Calculated properties

Compound & Symmetry & Case & Functional & Remark & ¹⁷⁷Hf Fermi contact hyperfine interaction [MHz] & Axial part (A∥ − A$_{iso}$)/2 of the ¹⁷⁷Hf hyperfine tensor [MHz] \\
\hline
monoclinic HfO$_2$ & P2$_1$/c, no. 14 & tellurium dopant on an oxygen site (Te$_{\mathrm{O}}$), charge -1, spin 1/2, on the O site with 3 Hf at a mean 2.08 Å, about C1 symmetry, nucleus: Hf with 6 O at 2.10 to 2.24 Å and 1 Te at 2.58 Å, with the most spin & HSE06 & hardly checked against measurements for such a metal; the orbital term is left out, and may be large; the isotropic part lacks core polarization & -26.4 & -7.52 \\